Calculated properties

PBEsol gives orthorhombic Ga6Ti5Hf (Immm, #71) (remark: without LO-TO splitting) a highest-frequency Γ mode without LO–TO splitting of 280 1/cm.

PET-OMAD-S (machine-learned potential) gives Ta2InSe2S2 (Imm2) (remark: without LO-TO splitting) a highest-frequency Γ mode without LO–TO splitting of 353 1/cm.

PBEsol predicts that tetragonal PtPdCaGe2 (P4/nmm, #129) (remark: without LO-TO splitting) has a highest-frequency Γ mode without LO–TO splitting of 230 1/cm.

PET-OMAD-S (machine-learned potential) gives tetragonal Ga10PdSr2 (I4/mmm, #139) (remark: without LO-TO splitting) a highest-frequency Γ mode without LO–TO splitting of 227 1/cm.

MACE-MPA-0+D3(BJ) (machine-learned potential) predicts that ScBiSb2Se6 (Cm) (remark: without LO-TO splitting) has a highest-frequency Γ mode without LO–TO splitting of 239 1/cm.

r2SCAN predicts that tetragonal SnInPd2Sr (P4/nmm, #129) (remark: without LO-TO splitting) has a highest-frequency Γ mode without LO–TO splitting of 183 1/cm.

PBEsol predicts that tetragonal Al2Cr (I4_1/amd, #141) (remark: without LO-TO splitting) has a highest-frequency Γ mode without LO–TO splitting of 381 1/cm.

PBEsol gives AuCu4 (I4/mmm) (remark: without LO-TO splitting) a highest-frequency Γ mode without LO–TO splitting of 244 1/cm.

SevenNet-0 (machine-learned potential) predicts that trigonal Ni4PdCo (P3m1, #156) (remark: without LO-TO splitting) has a highest-frequency Γ mode without LO–TO splitting of 306 1/cm.

PET-MAD-S 1.6 (machine-learned potential) predicts that hexagonal RuNbGe (P-6m2, #187) (remark: without LO-TO splitting) has a highest-frequency Γ mode without LO–TO splitting of 243 1/cm.

PBEsol gives Pd5Zn6 (C2/m) (remark: doubtful: it relaxed to a cell whose proportions differ from the given one's by over 8%; without LO-TO splitting) a highest-frequency Γ mode without LO–TO splitting of 237 1/cm.

PBEsol predicts that rhombohedral Hf6NO (R-3, #148) (remark: without LO-TO splitting) has a highest-frequency Γ mode without LO–TO splitting of 542 1/cm.

PBEsol predicts that Ba2PbF6 (Immm) (remark: without LO-TO splitting) has a highest-frequency Γ mode without LO–TO splitting of 308 1/cm.

PBEsol predicts that tetragonal Zn5SrBa4 (P4/mmm, #123) (remark: without LO-TO splitting) has a highest-frequency Γ mode without LO–TO splitting of 112 1/cm.

PET-OMat-S (machine-learned potential) gives orthorhombic Rh6VTi5 (Immm, #71) (remark: without LO-TO splitting) a highest-frequency Γ mode without LO–TO splitting of 292 1/cm.

MACE-MPA-0 (machine-learned potential) predicts that monoclinic GaPd2Sr2 (C2/c, #15) (remark: without LO-TO splitting) has a highest-frequency Γ mode without LO–TO splitting of 178 1/cm.

PBEsol gives Fe3Co3Pt2Ni2 (P4mm) (remark: without LO-TO splitting) a highest-frequency Γ mode without LO–TO splitting of 290 1/cm.

rVV10 gives monoclinic YHSe2 (P2_1/m, #11) (remark: without LO-TO splitting) a highest-frequency Γ mode without LO–TO splitting of 2239 1/cm.

PET-MAD-S 1.6 (machine-learned potential) gives SrAg2S2 (P-3m1) (remark: without LO-TO splitting) a highest-frequency Γ mode without LO–TO splitting of 248 1/cm.

rev-vdW-DF2 gives monoclinic Ga2In2SSe3 (Pm, #6) (remark: without LO-TO splitting) a highest-frequency Γ mode without LO–TO splitting of 288 1/cm.

PBEsol gives rhombohedral AgMgCl3 (R-3, #148) (remark: without LO-TO splitting) a highest-frequency Γ mode without LO–TO splitting of 292 1/cm.

SevenNet-0 (machine-learned potential) predicts that tetragonal PtHfSr (P4/nmm, #129) (remark: doubtful: it relaxed to a cell whose proportions differ from the given one's by over 8%; without LO-TO splitting) has a highest-frequency Γ mode without LO–TO splitting of 152 1/cm.

MACE-MPA-0 (machine-learned potential) gives monoclinic SnCdO3 (P2_1/m, #11) (remark: without LO-TO splitting) a highest-frequency Γ mode without LO–TO splitting of 623 1/cm.

PET-OMat-S (machine-learned potential) gives tetragonal AlCo2Mo (P4/mmm, #123) (remark: without LO-TO splitting) a highest-frequency Γ mode without LO–TO splitting of 345 1/cm.